Computed values

1. CCl2F3I (Cmce), +2.4% uniaxial strain along [001], other dimensions held: r²SCAN+D3(BJ) hole mass (harmonic mean over directions) 1.427 m_e, energy relative to the unstrained cell 0.506 meV/atom, uniaxial stress, positive in tension 0.315 GPa
2. Fr2NiH4 (I4/mmm), in the Fr2PtH4 lattice: HSE06 hybrid DFT (remark: doubtful) hole mass (harmonic mean over directions) 8.778 m_e
3. C6H4F8N2O6 (P-1), at 2 GPa: r²SCAN+D3(BJ) (remark: doubtful) hole mass (harmonic mean over directions) 4.005 m_e
4. GaSF (P3m1), at 1 GPa: r²SCAN+D3(BJ) hole mass (harmonic mean over directions) 1.776 m_e